Calculated properties

Crystal  Symmetry  System  Functional  Remark  Static dielectric constant κ
Ba2HgO2Br2  #12  -1.2% uniaxial deformation along [001]  PBEsol  -  10.4
BeZnCd2SeTe3  #38  -  r2SCAN  doubtful  10.3
NaInSe2  #164  biaxially strained by -1% in the (0001) plane  r2SCAN  -  14.6
RbKPtH2  #160  -  r2SCAN  -  5.6